| formula | symmetry | case | method | remark | result |
|---|---|---|---|---|---|
| hexagonal Sb₂Te | - | - | G0W0@r2SCAN | - | G0W0/r2SCAN relative band narrowing at EF -5 %; occupied bandwidth from G₀W₀ on top of r²SCAN 13.66 eV; G0W0 quasiparticle weight at the Fermi level (r2SCAN starting point) 0.74 |
| Th₂C₃ (dithorium tricarbide) | I4̄3d | (321) surface | r2SCAN | perhaps lowered by a distortion | specific surface energy 1.49 J/m^2 |
| NaBe6Al4SbO15 | R3m | - | r2SCAN | - | bulk elastic modulus 185 GPa |
| Zr₃TiTa₁₆N₂₄ (zirconium titanium tantalum nitride) | P312 | (101̄3) surface | r2SCAN | - | specific surface energy 2.45 J/m^2 |